Computed values

Formula & Symmetry & Case & Method & Remark & Result \\
\hline
reaction Mo((CH3)3CNH)((CH3)3CN)N* → Mo((CH3)3CN)N* + (CH3)3CNH* on Mo/N-terminated β-Mo2N(001) & - & - & harmonic transition-state theory on r2SCAN+rVV10//rev-vdW-DF2 & the same calculation in rev-vdW-DF2 missed its lab check on barriers; the program warned about an electronic state & log10 of the backward rate constant in s⁻¹ (300 °C, per site at unit coverages) 8.7 \\
the transition state of the gas-phase insertion MoH2(EtCp)2 + SiH2 → MoH(EtCp)2(SiH3) & - & singlet path, step 2 of 2 & ωB97X-D3(BJ) & - & Mo-H distance (bond that the reaction breaks) 2.07 Å; Mo-H Mayer bond order (bond that the reaction breaks) 0.27; Mo-Si distance (bond that the reaction forms) 2.72 Å; Mo-Si Mayer bond order (bond that the reaction forms) 0.67; Si-H distance (bond that the reaction forms) 1.59 Å; Si-H Mayer bond order (bond that the reaction forms) 0.70 \\
reaction HI* → H* + I* on Ir(111) precovered with 1.9 (Cp) per nm² & - & cell cross-section 1.61 nm^2 & harmonic transition-state theory on optB88-vdW//rev-vdW-DF2 & the same calculation in rev-vdW-DF2 missed its lab check on clean surfaces' barriers; the layer has a lower arrangement that the search missed; counts from the reactant's rearranged layer; the top may be too high, as its layer is in a higher form than the reactant's; the saddle is mainly another motion than the bond's breaking & log10 of the backward rate constant in s⁻¹ (300 °C, per site at unit coverages) -3.6 \\
rutile tin dioxide & - & Ag$_{Sn}$, charge -1, spin 1, about D2h symmetry, nucleus: Sn with 6 O at 2.02 to 2.08 Å, 3.71 Å from the atom with the most spin, mean of 4 alike & HSE06 hybrid DFT & the isotropic part lacks core polarization & isotropic ¹¹⁹Sn hyperfine coupling a 19.1 MHz; axial ¹¹⁹Sn hyperfine coupling b (A∥ = a + 2b) -2.30 MHz \\
Pmc21 MgZnO$_2$ doped with 1.3×10^21 cm^-3 Ce on Zn sites (6.25% substitution) & - & atomically ordered alloy, neutral dopants on a regular lattice, r2SCAN cell of the dopant-free crystal, SOC off & HSE06 on r2SCAN geometries & this method missed its lab check & rise of the absorption edge (undoped host with as many electrons in rigid bands) 1.117 eV; optical effective mass (undoped host with as many electrons in rigid bands) 0.488 m_e; unscreened plasma energy (undoped host with as many electrons in rigid bands) 1.93 eV \\
amorphous In-Ga-Zn oxide (In:Ga:Zn = 2:3:1) & - & O atom (bonded to 2 Ga and 1 Zn; to 2 Ga and 2 Zn without the defect; 2.36 Å from the defect) at an O vacancy (charge 0; the missing O was bonded to 1 In and 2 Ga; nearest metals In at 1.3 Å, Ga at 1.8 Å, Ga at 2.4 Å, In at 3.3 Å and Zn at 3.5 Å) & HSE06 on r2SCAN geometries & such values missed their lab check; a learned potential made the glass & quadrupole coupling C_Q of ¹⁷O 4.98 MHz \\
aqueous-phase rupture of the Si–O linkage by H2O in aluminum silicate modeled as the cluster SiF$_3$-OAl(OH)$_2$(H$_2$O) & - & 3 additional explicit water molecules, pure water, associative mechanism & LC-ωPBE-D3(BJ)/SMD//B3LYP-D4 & this method missed its lab check; the change with temperature is unreliable; the metal has fewer neighbors than in many solids, so may react far more easily than its film; the metal may hold too few waters; forms with a further bridge, which can be much lower, were left out & log10 of the Eyring rate per bond in s⁻¹ (80 °C, in pure water) 6.0; log10 of the Eyring rate per bond in s⁻¹ (160 °C, in pure water) 6.6 \\
TiN(111), with a full layer of NH in the places of the next N & - & band of the N-H stretch of NH bonded to three Ti (7 modes per cell) at the reacting site before the step N-H* + MoO2Cl2 → N-MoO2Cl* + HCl, 0.9 nm² cell & rev-vdW-DF2 & an idealized termination & mean length of the stretching bonds 1.025 Å \\
aqueous conversion of [WO2(C2H4NO2)(OH)2]⁻ (distorted octahedral, singlet, ligand bound by 1 O on N and 1 carbonyl O, protonated at amide N) to [WO3(C2H4NO2)]⁻ (trigonal bipyramidal, singlet, ligand bound by 1 O on N and 1 carbonyl O, protonated at amide N) & - & balanced by liquid water; ligand, in any protonation state: acetohydroxamate & r2SCAN-D4/SMD//B3LYP-D4 with no outer waters & not checked against measurements & standard Gibbs energy change at 25 °C 3.4 kJ/mol \\
amorphous In-Ga-Zn-O (In:Ga:Zn = 2:1:2) & - & O atom (bonded to 3 In and 1 Ga; to 2 In and 1 Ga without the defect; 3.33 Å from the defect) at an O vacancy (charge 0; the missing O was bonded to 3 In and 1 Zn; nearest metals In at 1.7 Å, Zn at 1.8 Å, In at 2.1 Å, In at 2.6 Å and Zn at 3.5 Å) & LAK on r2SCAN geometries & such values missed their lab check; a learned potential made the glass & quadrupole coupling C_Q of ¹⁷O -2.07 MHz \\
SiO$_2$(101) (α-cristobalite, single SiOH: 4.9 nm⁻²) & - & Fe atom (in C5H5FeO3; bonded to 3 C, and to 2 O of the surface) of the adsorbed product of the step O-Fe(C5H5)* + O3 → O-Fe(C5H5O3)* (earlier: FeCp2 binds at O-H and loses Cp as CpH), θ = 0.61 nm⁻² & HSE06 ΔSCF on r2SCAN+rVV10 geometries & its lab check passed, but had no case like this; its calibration, in a metal, may not carry over; the product may have lower forms; less sure, as electrons probably drifted into a level that the hole pulls down; about the mean of a spin-split line; less sure for a transition metal in a compound & core-level Fe 2p3/2 binding energy (from the vacuum level of the adsorbate-free surface, calibrated to one measured line) 714.62 eV \\
adsorbate-free β-Si$_3$N$_4$(0001) & - & Ta atom (bonded to 5 Cl, and to N of the surface) of intact adsorbed TaCl5, θ = 0.67 nm⁻² & r2SCAN+rVV10 & the surface is metastable, as it has a lower form; partly dissociated, with a bond stretched by over 18% & shortest bond length Ta-Cl 2.22 Å; longest bond length Ta-Cl 2.85 Å; bond length Ta-N (to the surface) 1.96 Å; height above the adsorbate-free surface's top heavy atom 1.6 Å \\
zircon-type ZrSiO$_4$ & - & Pt$_{Zr}$ & DD-RSH-CAM & this charge state isn't settled & distance from the Pt atom to its nearest neighbour, O (charge +2) 1.88 Å; displacement of the Pt atom from the lattice site (charge +2) 0.51 Å; distance from the Pt atom to its nearest neighbour, O (charge +1) 1.94 Å; displacement of the Pt atom from the lattice site (charge +1) 0.48 Å; distance from the Pt atom to its nearest neighbour, O (charge 0) 1.94 Å; displacement of the Pt atom from the lattice site (charge 0) 0.49 Å \\
amorphous ternary oxide containing gallium and zinc in a mole ratio of 1 to 5 & - & O atom (neighbours Zn at 1.79 Å (which has 3 O), Zn at 1.91 Å (4 O), Zn at 1.91 Å (4 O); 3.02 Å from the defect) at an O vacancy (charge 0; the missing O was bonded to 1 Ga and 2 Zn; nearest metals Ga at 1.5 Å, Zn at 1.5 Å, Zn at 2.2 Å, Zn at 3.2 Å and Zn at 3.6 Å), 1 eV smearing, energy calibration from the experimental ZnO peak position & r2SCAN with a full core hole & such values missed their lab check; a learned potential made the glass & onset of the O K-edge absorption (where the cross-section reaches 0.25 Mb) 531.38 eV; centroid of the O K-edge absorption (over 528 to 548 eV) 538.92 eV; peak energy of the O K-edge absorption (1st of 4 peaks) 534.3 eV; peak energy of the O K-edge absorption (2nd of 4 peaks) 536.7 eV; peak energy of the O K-edge absorption (3rd of 4 peaks) 544.8 eV; peak energy of the O K-edge absorption (4th of 4 peaks) 546.9 eV \\
adsorbate-free monoclinic WO$_3$(001) & - & reaction MeOH → OMe* + H* (dissociative adsorption), periodic surface cell, 1.08 nm² & HSE06-D3(BJ)//r2SCAN+rVV10 & r2SCAN+rVV10 missed its lab check on barriers; the saddle may be that of another motion & activation barrier (from the adsorbed state) 1.31 eV; transition-state energy (relative to the separated reactants) 0.21 eV; reverse barrier 0.03 eV \\
near-interfacial V_O defect with one F atom added, a-La$_2$O$_3$ on a-SiO$_2$ & - & 3.1 Å into the a-La$_2$O$_3$ from interface 1 & r2SCAN meta-GGA & one site in one model; not checked against measurements & binding energy (positive if bound) relative to a free F atom (charge +1 before and after) 7.21 eV; binding energy (positive if bound) relative to a free F atom (charge 0 before and after) 7.20 eV \\
hydroxyl-terminated hexagonal La$_2$O$_3$(0001) with a surface OH density of 10.0 nm⁻² & - & surface O atom (bonded to 3 La, and to Mo of the adsorbate; 0.8 Å below the adsorbate-free surface's top heavy atom) beside intact adsorbed MoO2Cl2, θ = 0.83 nm⁻² & HSE06 ΔSCF on r2SCAN+rVV10 geometries & its lab check passed, but had no case like this; one of several forms of this termination; the surface is metastable, as it has a lower form; partly dissociated, with a bond stretched by over 18%; a bond of the surface opens; a little less sure, as it converged slowly & core-level O 1s binding energy (from the vacuum level of the adsorbate-free surface, calibrated to one measured line) 533.89 eV \\
Si–O bond cleavage in Si(OH)$_3$-OAl(OH)$_2$(H$_2$O) (aluminum silicate cluster model) by HF with H$_3$O⁺ in aqueous solution & - & 3 extra explicit H2O, [preassociated etchant] = 1 M, associative mechanism & PBE0-D3(BJ)/SMD//B3LYP-D4 & this method missed its lab check; includes the metal's uptake of water; the metal may hold too few waters; forms with a further bridge, which can be much lower, were left out & Gibbs energy of the reactant complex relative to the separated reactants (25 °C) -56.9 kJ/mol; Gibbs energy of the first transition state relative to the separated reactants (Si-F forms, 25 °C) -1.3 kJ/mol; Gibbs energy of the first intermediate relative to the separated reactants (adduct, 25 °C) -11.7 kJ/mol; Gibbs energy of the second transition state relative to the separated reactants (2 H transfers, 25 °C) -1.7 kJ/mol; Gibbs energy of the second intermediate relative to the separated reactants (adduct, 25 °C) -31.6 kJ/mol; Gibbs energy of the third transition state relative to the separated reactants (Si-O breaks, 25 °C) -4.8 kJ/mol \\
amorphous In-Zn oxide (In:Zn = 1:1) & - & O atom (bonded to 3 In; 3.32 Å from the defect) at an O vacancy (charge 0; the missing O was bonded to 4 In; nearest metals In at 1.4 Å, In at 2.0 Å, In at 2.4 Å, In at 2.5 Å and Zn at 3.3 Å) & LAK on r2SCAN geometries & such values missed their lab check; a learned potential made the glass & quadrupole coupling C_Q of ¹⁷O 5.71 MHz \\
gas-phase dissociative electron attachment e⁻ + SbMe2(NiPr2) → SbMe2 + NiPr2⁻ & - & - & r2SCAN-D4//ωB97X-D3(BJ) & not checked against measurements & thermochemical threshold energy at 0 K 1.26 eV \\
Ta(110)-supported Zn2 cluster & - & lowest-energy structure found, unreacted with the surface & DFT (PBEsol) & the same calculation in r2SCAN+rVV10 missed its lab check & binding energy per atom against isolated adatoms (positive if bound) 0.05 eV; energy to detach one atom as an isolated adatom 0.10 eV; energy per atom relative to the bulk metal -0.26 eV; binding energy per atom against free atoms (positive if bound) 1.85 eV \\
*SiH$_3$SiHSiH$_3$ decomposition to *SiH$_3$SiH + *SiH$_3$ over the Ni/Si-terminated (010) facet of NiSi (lattice constants b < a < c) & - & - & harmonic transition-state theory on rev-vdW-DF2 & this method missed its lab check on barriers; the surface itself rearranges; an adsorbate has partly split & log10 of the forward rate constant in s⁻¹ (200 °C) 10.5; log10 of the forward rate constant in s⁻¹ (300 °C) 11.0; log10 of the forward rate constant in s⁻¹ (400 °C) 11.3 \\
hafnium nitride & Fm$\bar{3}$m, #225 & Ga$_{Hf}$, chemical-potential range limited by precipitation of the pure elements or by vacancies forming spontaneously, without other compounds as competing phases & PBEsol on r2SCAN geometries & not checked against measurements & solution energy (Hf-rich, Ga from bulk Ga) 4.04 eV; solution energy (N-rich, Ga from bulk Ga) 2.14 eV \\
amorphous In-Ga-Zn-O (In:Ga:Zn = 10:1:1) & - & In atom (bonded to 5 O; 3.40 Å from the defect) at an O vacancy with one H 2.6 Å away (charge -1; as H on metal; the missing O was bonded to 3 In; the metals nearest to the vacant site are In at 1.9 Å, In at 2.2 Å, In at 2.3 Å, In at 2.9 Å and Zn at 3.2 Å) & HSE06 on r2SCAN geometries & such values missed their lab check, which had only other elements; a learned potential made the glass; it may ionize in a larger cell; metals trap two of the electrons, and in HSE06 such forms are almost never as stable as charge +1 & quadrupole coupling C_Q of ¹¹⁵In 188 MHz \\